Crystal	Symmetry	Method	Remark	Mixing enthalpy with respect to C2/m SrMg4O5 and C2/m SrZn4O5 [meV per atom]
Mg3O5SrZn	Cm, no. 8	rigid-ion Morse (force field)	doubtful: the cell and its end members may not have kept one structure	-3.868